CoGaS₇Tb₃ in P6₃; r²SCAN; mean Tb Bader volume 16.0 Å3; mean Co Bader volume 10.6 Å3; mean Ga Bader volume 11.4 Å3; mean S Bader volume 25.2 Å3
TaP (001) [I4₁md]/BaHfN₂ (001) [P4/nmm] interface; r²SCAN+rVV10 (remark: this method failed a lab check: work of separation); work of separation 0.70 J/m²
CaHgNa₂Sb₂ in Pmc2₁; r²SCAN+rVV10; modulus of the mercury nuclear quadrupole coupling e²Qq/h 125 MHz; highest ν_NQR(Hg) 67.9 MHz
spinel N₄Sn₃ in Fd3̄m; LAK; ΔHf 0.12 eV per atom
Ba4Hf3O10 in I4/mmm, interstitial Hf, in the growth that favours it most; r²SCAN with HSE06 band edges; defect formation energy E^f for a mid-gap Fermi level 0.66 eV
AuGeSc in Pnma; r²SCAN; modulus of the gold nuclear quadrupole coupling e²Qq/h 114 MHz; highest ν_NQR(Au) 59.4 MHz
V8Fe in I4/mmm; r²SCAN; Curie temperature 246 K
TbTiGe in I4/mmm; GGA-PBEsol; ρ (I ∥ a) at room temperature 72 micro-ohm cm; resistivity parallel to c at room temperature 83 micro-ohm cm
BCuPt₆Y₂ in R3̄m; r²SCAN; Vzz at the B nucleus -0.34 ×10²¹ V/m²
Ag₂MgO₄ in I4₁/a, hole carriers; HSE06+SOC; Seebeck coefficient S at T = 600 K and doping concentration 1e+18 cm⁻³ 828 uV/K; Seebeck coefficient S at T = 600 K and doping concentration 1e+19 cm⁻³ 629 uV/K; Seebeck coefficient S at T = 600 K and doping concentration 1e+20 cm⁻³ 432 uV/K; Seebeck coefficient S at T = 600 K and doping concentration 1e+21 cm⁻³ 243 uV/K
SrCu₂O₂ (100) [I4₁/amd]/GeSb₂Te₄ (0001) [R3̄m] stack; r²SCAN+rVV10 with HSE06 band edges (remark: this method missed its lab check); conduction band offset of SrCu₂O₂ with respect to GeSb₂Te₄ 2.31 eV
Ba2RhO4 in I4/mmm; r²SCAN; Curie temperature 156 K
CrMnPd14 in P4/mmm; r²SCAN+SOC; anisotropy constant K -0.22 MJ/m³; MAE -0.16 meV per magnetic atom
BaGaNO in Pca2₁; r²SCAN; effective mass of the hole polaron 2.4 m₀
GeAsTe3 in P-31m; r²SCAN+SOC (remark: The undoped crystal's own electrons and holes change the coefficient by 10 μV/K or more up to 10¹⁹ per cm³ at 600 K and up to 10²⁰ at 900 K, and the second set's often at heavier doping and lower temperature too. Those values, of which some even have their sign reversed, hang on the gap, and on giving electrons and holes the same relaxation time. r2SCAN usually makes a gap too narrow. HSE06 gives these bands a gap of 0.53 eV); undoped c-axis Seebeck coefficient at room temperature -111 uV/K
HgAsO3 in P-31m; r²SCAN; Vzz at the Hg nucleus -34.0 ×10²¹ V/m²; ηQ(Hg) 0.00; modulus of the mercury nuclear quadrupole coupling e²Qq/h 318 MHz; highest ν_NQR(Hg) 159 MHz